Within HSE06 ΔSCF on r2SCAN geometries, a Li-on-Ga substitution neighboring a Ti-on-Ga substitution (Li_Ga–Ti_Ga) in monoclinic gallium oxide (charge -1, on the Ga site with 6 O at 1.94 to 2.07 Å, atom: O with 1 Ti at 1.79 Å, 1 Ga at 1.84 Å and 1 Li at 2.21 Å, 1.8 Å from the defect) (remark: such values missed their lab check) is found to have an O 1s core-level shift relative to the same site in the perfect crystal of -0.43 eV and an O 1s core-level binding energy shift relative to the average over O sites in the perfect crystal of -0.66 eV.
Within HSE06 ΔSCF on r2SCAN geometries, an O atom (neighbours Ga at 1.98 Å (which has 5 O), Ga at 2.03 Å (5 O), In at 2.22 Å (6 O), In at 2.24 Å (6 O)) in amorphous oxide of In and Ga in the atomic ratio 3:1 (defect-free, melt-quenched sample 7) (remark: not checked against measurements; a learned potential made the glass) is found to have an O 1s BE shift vs. mean O BE of the defect-free film of 0.17 eV.
An O atom (bonded to 2 Si at 1.62 to 1.65 Å with an angle of 134°; 3.0 Å from the defect's centre; 1.3 Å into the amorphous SiO2 from the interface) at a Si dangling bond (backed by three Si, a centre of the Pb family) with B in place of the Si (charge 0; 1.2 Å into the Si from the interface) in a stack of SiO2-covered Si(001) (model #3) was studied in HSE06 ΔSCF (remark: atoms' shifts narrowly missed their lab check; one small model of the interface), where its O 1s binding energy shift relative to the average inside the defect-free amorphous SiO2 equals -0.80 eV.
Ba on Hf's site next to interstitial H in monoclinic HfO2 (space group P21/c) (charge -1, atom: O with 1 H at 0.98 Å, 2 Hf at 2.16 to 2.20 Å, 1 O at 2.56 Å and 1 Ba at 2.61 Å, 1.0 Å from the defect) was studied in HSE06 ΔSCF on r2SCAN geometries (remark: such values missed their lab check), where its O 1s core-level shift relative to the same site in the perfect crystal equals 1.57 eV and its O 1s core-level binding energy shift relative to the average over O sites in the perfect crystal equals 1.32 eV.